First-principles data

| compound | symmetry | system | theory | remark | result |
|---|---|---|---|---|---|
| zinc-blende aluminum phosphide | F-43m | P-site As (As_P), neutral, 1e20 defects/cm³ | PBEsol (partly with r2SCAN force constants) + T-matrix and Boltzmann transport | the same calculation in r2SCAN missed its lab check | reduction of the lattice thermal conductivity at 300 K 37 %; added thermal resistivity at 300 K 7.1 m K/kW |
| gaseous Cr(PF3)5 | - | - | r2SCAN-D4//PBE0-D3(BJ) | - | energy of the triplet relative to the singlet 41.5 kJ/mol |